Simulation summary

GaN, Mg–vacancy complex (Mg(Ga)–V(Ga)), spin state with total moment 2 μB for defect charge -2 and 1 μB for defect charge -3 by HSE06 + one-dimensional multiphonon theory (remark: the pair isn't bound at some charges; from an extrapolated curve; such values missed their lab check badly, and real capture can be far faster) -> electron capture cross section by direct multiphonon emission at 300 K for the defect in charge state -2 1e-20 cm², electron capture cross section by direct multiphonon emission at 150 K for the defect in charge state -2 1e-21 cm², electron capture cross section by direct multiphonon emission at 450 K for the defect in charge state -2 3e-20 cm², electron trapping coefficient at 300 K via direct multiphonon emission, trap charge state -2 prior to capture 2.6e-13 cm³/s, apparent activation energy for thermally activated electron capture, from σ_n(T) near 300 K, capture at charge -2 0.08 eV
antipolar Pbca phase of HfO2 with Gd substituted on 6.25% of the cation sites and 1.56% of the O sites vacant for charge compensation, on a (111) polar-phase template at -2% epitaxial strain, in its own energetically favored orientation, one Hf30Gd2O63 quasirandom configuration by r2SCAN+rVV10 -> effective coordination number of gadolinium 6.8, mean bond length of gadolinium atoms 2.297 Å, effective coordination number of hafnium 6.6, mean bond length of hafnium atoms 2.114 Å, effective coordination number of oxygen 3.4, mean bond length of oxygen atoms 2.119 Å
an O vacancy holding one H in amorphous In-Ga oxide (In:Ga = 1:2), mean over 3 sites with 1 In + 3 Ga around the site by hybrid DFT (HSE06) (remark: a learned potential made the glass; not checked against measurements; leaves out levels buried in the valence band; some of its traps are shallow in r2SCAN, and may ionise in a larger cell) -> E_KS − E_CBM for the filled defect level, q = -1 -0.88 eV
hydroxylated α-Al2O3(0001) (15.3 bridging OH/nm²), surface O atom (bonded to H and 2 Al, and to Co of the adsorbate; donating 2 H bonds to O; level with the adsorbate-free surface's top heavy atom) beside the adsorbed product of the step O-H* + CoCp(CO)2 → O-Co(CO)2* + CpH, adsorbed at an areal density of 0.73/nm² by HSE06 ΔSCF on r2SCAN+rVV10 geometries (remark: its lab check passed, but had no case like this; the product may have lower forms) -> O 1s binding energy (referenced to the vacuum level of the adsorbate-free surface, calibrated to one measured line) 536.22 eV, O 1s core-level shift with respect to the substrate line 2.06 eV
La2O3 with an amorphous structure, reaction La-O + NH3 → La-NH2 + H-O of one molecule with one La-O bond, at one 2.55 Å bond picked for a low transition state, with the attacked La bonded to 6 O, and the leaving O to 4 La at angles of 89°, 94° and 122° to the bond, in the product by r2SCAN+rVV10 (remark: a learned potential made the glass; other bonds change too; the attacked bond doesn't fully break) -> Bader charge on the attacked La atom 2.08 e, Bader charge on the leaving O atom -1.39 e, atoms-in-molecules (AIM) net charge of the molecule's nitrogen -1.48 e, partial charge (Bader) on the transferred H 0.60 e
HfO2 on Si(110) with an interfacial SiO2 layer, interstitial H (charge +1; 0.2 Å into the amorphous SiO2 from the SiO2/HfO2 interface nearest the channel's lower face; nearest its centre are H at 0.0 Å, O at 1.0 Å and O at 1.8 Å) in a stack by PBEsol on HSE06 geometries (remark: atoms' shifts narrowly missed their lab check; one small model of the interface) -> defect-induced initial-state ΔE_B(Si 2p) for one atom at a distance of 2.7 Å from the defect center 0.31 eV, defect-induced initial-state ΔE_B(O 1s) for one atom at a distance of 2.7 Å from the defect center 0.20 eV, defect-induced initial-state ΔE_B(Hf 4f) for one atom at a distance of 3.1 Å from the defect center 0.09 eV, defect-induced initial-state ΔE_B(O 1s) for one atom at a distance of 3.1 Å from the defect center 0.36 eV, defect-induced initial-state ΔE_B(O 1s) for one atom at a distance of 3.2 Å from the defect center -0.04 eV, defect-induced initial-state ΔE_B(O 1s) for one atom at a distance of 3.3 Å from the defect center 0.23 eV
Mo(110) with half a monolayer of O adsorbed at three-fold hollows in a (2×1) pattern, Cl atom (in ClMoO2; bonded to Mo) of the adsorbed product of the step MoO2Cl2 → MoO2Cl* + Cl*, adsorbed at an areal density of 0.89/nm² by r2SCAN on r2SCAN+rVV10 geometries (remark: the product may have lower forms) -> ground-state Bader charge of Cl -0.49 e, atoms-in-molecules (AIM) charge on Cl with the core vacancy present and its charge counted 0.04 e, adsorbate Bader electron gain in the core-hole state (overstates charge transfer) 0.79
CuAl2 (I4/mcm, #140), V impurity, element-rich limits at μ_i = μ_i(pure element) or where a vacancy formation energy reaches zero, other compounds neglected by optB86b-vdW on r2SCAN geometries (remark: the same calculation in r2SCAN missed its lab check; this route is in doubt) -> Cu-rich equilibrium activation enthalpy of diffusion via V_Al, with its most stable site as the zero of energy 1.79 eV, Al-rich equilibrium activation enthalpy of diffusion via V_Al, with its most stable site as the zero of energy 2.13 eV
4H-SiC, Ti–N complex (Ti(Si)–N(i)), 4H polytype, charge +2, Cs symmetry, local vibrational mode: the only one, mainly a stretch of C-N by DFT (r2SCAN) -> change in harmonic vibrational frequency on ¹⁵N labelling of the ¹⁴N atom of the defect -23.4 cm⁻¹, change in harmonic vibrational frequency when carbon-13 replaces one carbon-12 atom 1.26 Å from the defect's nitrogen -32.9 cm⁻¹
MgZn7Se8 (F-43m, #216), K dopant on a Mg site, ordered alloy by DD-RSH-CAM (remark: a charge may not be stable; this method missed its lab check) -> maximum stable charge state 3 e
bare β-Si3N4(10-10), surface N atom (bonded to H and 2 Si; 0.1 Å below the adsorbate-free surface's top heavy atom) beside reacted HBr (split into Br (on Si) and H (on N)), coverage 0.76 per nm² by r2SCAN+rVV10 (remark: other products may be lower) -> bond distance R(N–H) 1.02 Å, d_min(N–Si) 1.69 Å, longest N–Si bond 1.70 Å
α-cristobalite SiO2(101) with 4.9 single silanols per nm², band of the Si-O stretch of OH bonded to Si (mixed with the motion of the slab's own bonds; bend of OH bonded to Si; 7 modes per cell) at the reacting site before the step Hf-O-H* + HfCl4 → Hf-O-HfCl3* + HCl (earlier: HfCl4 binds at O-H and loses Cl as HCl, then H2O replaces the grafted group's Cl with OH, releasing HCl (three times)), 1.6 nm² cell by r2SCAN+rVV10 (remark: such values missed their lab check in r2SCAN+rVV10) -> intensity-weighted centroid of the harmonic frequencies 937 cm⁻¹, harmonic wavenumber after deuteration (H → D) 926 cm⁻¹
zinc-blende GaAs (F-43m), Ga on As's site next to O on As's site, charge -1, atom: O with 3 Ga at 2.01 to 2.03 Å, part of the defect by DFT (r2SCAN) -> ground-state Bader charge of O -1.17 e
amorphous In-Ga oxide (In:Ga = 2:1), H atom (neighbours Ga at 1.57 Å (which has 3 O), In at 2.07 Å (5 O); nearest O at 2.52 and 2.52 Å) at interstitial H (charge -1; as H on metal; nearest metals Ga at 1.6 Å, In at 2.1 Å, In at 2.6 Å, In at 3.2 Å and In at 3.5 Å) by HSE06 on r2SCAN geometries (remark: such values missed their lab check, which had only other elements; a learned potential made the glass; usually not the lowest form at this charge) -> ²H quadrupolar coupling constant (C_Q) 0.082 MHz, quadrupolar asymmetry 0.19
cubic Y2O3 (Ia-3, #206), Fe dopant on an Y site, charge -1, spin 2, on the Y site with 6 O at a mean 2.28 Å, about Ci symmetry, nucleus: O with 3 Y at 2.22 to 2.28 Å and 1 Fe at 2.30 Å, 2.3 Å from the atom with the most spin, mean of 4 alike by hybrid DFT (HSE06) -> principal component of A(¹⁷O) with the smallest absolute value -4.85 MHz, oxygen-17 hyperfine interaction tensor eigenvalue with the middle absolute value -5.55 MHz, ¹⁷O principal hyperfine coupling constant (largest in magnitude) -9.43 MHz, A_iso^core(¹⁷O) 0.91 MHz
protonolysis reaction NbF4I(g) + HI(g) → NbF3I2(g) + HF(g) by PBE0-D3(BJ)//ωB97X-D3(BJ) (remark: the same calculation in ωB97M-V missed its lab check on activation energies) -> enthalpic barrier at 298 K from infinitely separated reactants along the singlet reaction path 31.0 kJ/mol